Benchmark for FeO(OH)·H2O (P21/c)

### Density
| source | value | notes |
|---|---|---|
| r2SCAN+U+rVV10 | 3.53 g/cm³ | calculated |
| expt. | 3120 kg/m³, or 3.12 g/cm³ | monoclinic |